First-principles data

Calculations on the initial uptake of tricarbonyl(2,3-dimethylbutadiene)ruthenium with no inhibitor on bare Ru(0001) versus hydroxylated monoclinic HfO2(-111), with 2.3 terminal OH and 2.3 bridging OH per nm² (under 10 Pa of precursor) with transition-state theory on r²SCAN+rVV10 (no better than guessing on published processes) (remark: this method missed its lab check on sticking probabilities; first steps on ideal surfaces, not a film's selectivity; the limits are for a further step that takes 1 s or no time; this approach missed its lab check on selectivity; uptake on Ru(0001) may be too high) yield a lower limit of log10 of the uptake rate on Ru(0001) over that on crystalline HfO2 (150 °C) of 3.7, a lower limit of log10 of the uptake rate on Ru(0001) over that on crystalline HfO2 (250 °C) of 4.4, a lower limit of log10 of the uptake rate on Ru(0001) over that on crystalline HfO2 (350 °C) of 4.8, a upper limit of log10 of the uptake rate on Ru(0001) over that on crystalline HfO2 (150 °C) of 8.3, a upper limit of log10 of the uptake rate on Ru(0001) over that on crystalline HfO2 (250 °C) of 10.2 and a upper limit of log10 of the uptake rate on Ru(0001) over that on crystalline HfO2 (350 °C) of 9.4.